DFT results

Within r2SCAN+rVV10, the etch step (*Si)2SiBr2 + Br2(g) → (*Si)SiBr3 + *SiBr (Br2 breaking the Si-Si back bond; once the site has reacted with 1 Br2) on Si(100)-(2×1):Br with one Br on each dimer atom (1.18 nm² surface cell) (remark: a ligand bridges two atoms, which the equation doesn't show; includes the strain of a crowded layer; one ligand starts as a bridge to another atom; other bonds change too) is found to have a length of the new Si-Br bond in the product (shorter of two) of 2.30 Å and a length of the new Si-Br bond in the product (longer of two) of 2.31 Å.
The etch step (*Ge)2(*GeH)Si(OH) + HBr(g) → (*Ge)(*GeH)SiBr(OH) + *GeH (HBr breaking the Si-Ge back bond) on (100) surface of Si$_{0.5}$Ge$_{0.5}$ whose dimers each carry OH on silicon and H on germanium, on alternate sides of the row (Si site, starting coordination 1 O (1.66 Å) + 3 Ge (2.39, 2.39, 2.46 Å), rupture of the 2.39 Å bond, lateral cell area 1.22 nm²) was studied in r2SCAN+rVV10 (remark: one random arrangement of the alloy), where its length of the new Si-Br bond in the product equals 2.28 Å and its length of the new Ge-H bond in the product equals 1.55 Å.